Ti7Sn3H2 (Cmmm)
functional: DFT-r2SCAN
mass density: 6.28 g cm⁻³
energy above the convex hull of competing phases: 4 meV atom⁻¹
crystal binding energy relative to isolated atoms: 4.37 eV/atom
density of states at the Fermi level: 0.51 per eV per atom

Cu4TiTe4 (P-43m)
functional: r²SCAN+rVV10
mass density: 6.40 g cm⁻³
energy above the convex hull of competing phases: 30 meV atom⁻¹
crystal binding energy relative to isolated atoms: 3.81 eV/atom

SrMg₄Ga₂ (Cmmm, #65)
functional: DFT-r2SCAN
mass density: 3.24 g cm⁻³
energy above the convex hull of competing phases: 7 meV atom⁻¹
crystal binding energy relative to isolated atoms: 2.32 eV/atom
density of states at the Fermi level: 0.40 per eV per atom

Y₃HfN₄ (Cmmm, #65)
functional: DFT-r2SCAN
mass density: 7.61 g cm⁻³
energy above the convex hull of competing phases: 10 meV atom⁻¹
density of states at the Fermi level: 0.14 per eV per atom

Pt₅HgP (P4/mmm, #123)
functional: DFT-PBEsol
mass density: 18.32 g cm⁻³
density of states at the Fermi level: 0.45 per eV per atom

Pt₅Ge (C2/m, #12)
functional: DFT-r2SCAN
mass density: 18.92 g cm⁻³
energy above the convex hull of competing phases: 17 meV atom⁻¹
crystal binding energy relative to isolated atoms: 5.56 eV/atom
density of states at the Fermi level: 0.66 per eV per atom

Bi2O2(BO3) (Cmc21)
functional: r²SCAN+rVV10
mass density: 8.41 g cm⁻³
crystal binding energy relative to isolated atoms: 4.85 eV/atom
density of states at the Fermi level: 0.26 per eV per atom

Y4Ni3Zn (Pmm2)
functional: DFT-r2SCAN
mass density: 5.96 g cm⁻³
energy above the convex hull of competing phases: 16 meV atom⁻¹
crystal binding energy relative to isolated atoms: 4.35 eV/atom
density of states at the Fermi level: 0.68 per eV per atom

Au₂Sb₃ (R3̄m, #166)
functional: r²SCAN+D4
mass density: 10.51 g cm⁻³
energy above the convex hull of competing phases: 35 meV atom⁻¹
density of states at the Fermi level: 0.50 per eV per atom

CaHf₃N₄ (P6₃/mmc, #194)
functional: DFT-r2SCAN
mass density: 10.71 g cm⁻³
energy above the convex hull of competing phases: 25 meV atom⁻¹
crystal binding energy relative to isolated atoms: 6.89 eV/atom
density of states at the Fermi level: 0.19 per eV per atom

Gd₃InO₆ (R3̄, #148)
functional: r²SCAN+rVV10
mass density: 7.59 g cm⁻³
energy above the convex hull of competing phases: 8 meV atom⁻¹
crystal binding energy relative to isolated atoms: 6.55 eV/atom

Hf₂MoGe₂ (P4/mbm, #127)
functional: DFT-r2SCAN
mass density: 11.45 g cm⁻³
energy above the convex hull of competing phases: -2 meV atom⁻¹
crystal binding energy relative to isolated atoms: 5.89 eV/atom
density of states at the Fermi level: 0.27 per eV per atom

CaRhO4 (Pbcn)
functional: DFT-r2SCAN
mass density: 4.27 g cm⁻³
crystal binding energy relative to isolated atoms: 4.63 eV/atom

Ca₂GdO₃ (P3̄m1, #164)
functional: r²SCAN+rVV10
mass density: 5.71 g cm⁻³
energy above the convex hull of competing phases: 58 meV atom⁻¹
crystal binding energy relative to isolated atoms: 6.05 eV/atom
density of states at the Fermi level: 0.17 per eV per atom

NiPdTe (P4/nmm, #129)
functional: DFT-r2SCAN
mass density: 9.59 g cm⁻³
energy above the convex hull of competing phases: 100 meV atom⁻¹
crystal binding energy relative to isolated atoms: 3.84 eV/atom
density of states at the Fermi level: 0.73 per eV per atom

Sr₃Ge₂O₇ (I4/mmm, #139)
functional: DFT-r2SCAN
mass density: 5.93 g cm⁻³
energy above the convex hull of competing phases: 76 meV atom⁻¹
crystal binding energy relative to isolated atoms: 5.33 eV/atom

calcium metagermanate (R3̄, #148)
functional: DFT-r2SCAN
mass density: 4.61 g cm⁻³
energy above the convex hull of competing phases: 83 meV atom⁻¹
crystal binding energy relative to isolated atoms: 5.35 eV/atom
experiment: CaGeO3 (perovskite, Pnma): density = 5.17 g/cm³

Cd₃Te₂Se (Cc, #9)
functional: r²SCAN+rVV10
mass density: 5.74 g cm⁻³
energy above the convex hull of competing phases: 7 meV atom⁻¹
crystal binding energy relative to isolated atoms: 2.53 eV/atom

C15b HfNi₅
functional: DFT-r2SCAN
mass density: 10.81 g cm⁻³
energy above the convex hull of competing phases: 19 meV atom⁻¹
crystal binding energy relative to isolated atoms: 5.25 eV/atom
density of states at the Fermi level: 0.71 per eV per atom

HoPtAs (P6₃/mmc, #194)
functional: DFT-r2SCAN
mass density: 12.17 g cm⁻³
energy above the convex hull of competing phases: -1 meV atom⁻¹
density of states at the Fermi level: 0.21 per eV per atom

ZrP2 (Pnma)
functional: DFT-r2SCAN
mass density: 5.03 g cm⁻³
crystal binding energy relative to isolated atoms: 5.24 eV/atom
density of states at the Fermi level: 0.13 per eV per atom
experiment: density = 5.098 g/cm³ (X-ray)

LuSc(BO3)2 (R-3)
functional: DFT-r2SCAN
mass density: 5.28 g cm⁻³
energy above the convex hull of competing phases: 4 meV atom⁻¹
crystal binding energy relative to isolated atoms: 7.08 eV/atom

NbIrSi (Pnma, #62)
functional: DFT-r2SCAN
mass density: 11.72 g cm⁻³
energy above the convex hull of competing phases: -209 meV atom⁻¹
crystal binding energy relative to isolated atoms: 7.01 eV/atom
density of states at the Fermi level: 0.19 per eV per atom

LaTh3Sb4 (Cmmm)
functional: r²SCAN+rVV10
mass density: 8.40 g cm⁻³
energy above the convex hull of competing phases: 2 meV atom⁻¹
crystal binding energy relative to isolated atoms: 5.47 eV/atom
density of states at the Fermi level: 0.63 per eV per atom

AgAlSiO₄ (R3c, #161)
functional: DFT-r2SCAN
mass density: 2.97 g cm⁻³
energy above the convex hull of competing phases: 68 meV atom⁻¹
crystal binding energy relative to isolated atoms: 5.69 eV/atom

CaAu₂Si₂ (I4/mmm, #139)
functional: DFT-r2SCAN
mass density: 8.65 g cm⁻³
energy above the convex hull of competing phases: -3 meV atom⁻¹
crystal binding energy relative to isolated atoms: 4.15 eV/atom
density of states at the Fermi level: 0.25 per eV per atom

ordered CuAlSe₀.₅S₁.₅ (C2, #5)
functional: DFT-r2SCAN
mass density: 3.88 g cm⁻³
energy above the convex hull of competing phases: 5 meV atom⁻¹
crystal binding energy relative to isolated atoms: 4.21 eV/atom

KCdSb (P4/nmm)
functional: r²SCAN+rVV10
mass density: 4.82 g cm⁻³
energy above the convex hull of competing phases: 6 meV atom⁻¹
crystal binding energy relative to isolated atoms: 2.20 eV/atom

NaPr₃Ge₄O₁₃ (P1̄, #2)
functional: DFT-r2SCAN
mass density: 5.55 g cm⁻³
energy above the convex hull of competing phases: -5 meV atom⁻¹

Ba₂ZnN₂ (I4/mmm, #139)
functional: DFT-r2SCAN
mass density: 5.43 g cm⁻³
energy above the convex hull of competing phases: -55 meV atom⁻¹
crystal binding energy relative to isolated atoms: 3.64 eV/atom

PbCuAsO₄ (P1̄, #2)
functional: r²SCAN+U
mass density: 6.33 g cm⁻³
energy above the convex hull of competing phases: -2 meV atom⁻¹

Gd₃NSe₃ (Pnma, #62)
functional: DFT-r2SCAN
mass density: 7.17 g cm⁻³
energy above the convex hull of competing phases: -5 meV atom⁻¹
crystal binding energy relative to isolated atoms: 5.58 eV/atom